Calculated properties

monoclinic ordered Na₁.₅Li₀.₅PbO₃ (C2/m, #12), at 300 K; r2SCAN meta-GGA; ω at 50% κph accumulation (100 nm grains) 59 cm⁻¹; ω at 90% κph accumulation (100 nm grains) 187 cm⁻¹
HfSnO4 (I-4m2), at 600 K; r2SCAN meta-GGA; ω at 50% κph accumulation (100 nm grains) 94 cm⁻¹; ω at 90% κph accumulation (100 nm grains) 292 cm⁻¹